FeIrAl2 (space group Fm-3m), 193Ir Mössbauer spectrum / DFT-r2SCAN / Ir isomer shift relative to Ir metal 0.45 mm/s
IrNbHf2 (space group P4/mmm, No. 123), 193Ir Mössbauer effect / DFT-r2SCAN / Ir isomer shift relative to Ir metal 1.31 mm/s
IrSrO3 (space group C2/c, No. 15), 193Ir Mössbauer effect / DFT-r2SCAN / Ir isomer shift relative to Ir metal -0.80 mm/s
TiRhIr2 (space group P4/mmm), 193Ir Mössbauer spectrum / DFT-r2SCAN / Ir isomer shift relative to Ir metal 0.95 mm/s
Cs5IrO6 (space group C2/m), 193Ir Mössbauer spectrum / DFT-r2SCAN / Ir isomer shift relative to Ir metal 1.34 mm/s
In4Ir2Sc5 (space group Pbam, No. 55), 193Ir Mössbauer effect / DFT-r2SCAN / Ir isomer shift relative to Ir metal 1.41 mm/s
GaHfIr2 (space group I4/mmm, No. 139), 193Ir Mössbauer effect / DFT-r2SCAN / Ir isomer shift relative to Ir metal -0.02 mm/s
GaCuIrNi (space group F-43m, No. 216), 193Ir Mössbauer effect / DFT-r2SCAN / Ir isomer shift relative to Ir metal -0.58 mm/s / nuclear quadrupole splitting of Ir 0.00 mm/s
Ir2Ca3Si3 (space group Pnma, No. 62), 193Ir Mössbauer effect / DFT-r2SCAN / Ir isomer shift relative to Ir metal 0.70 mm/s
IrTa2S6 (space group C2/m, No. 12), 193Ir Mössbauer effect / r²SCAN+rVV10 / Ir isomer shift relative to Ir metal -0.91 mm/s
Zn2IrSr3 (space group Pnma, No. 62), 193Ir Mössbauer effect / DFT-r2SCAN / Ir isomer shift relative to Ir metal 1.47 mm/s
IrPbBr6 (space group C2/m, No. 12), 193Ir Mössbauer effect / r²SCAN+rVV10 / Ir isomer shift relative to Ir metal -1.41 mm/s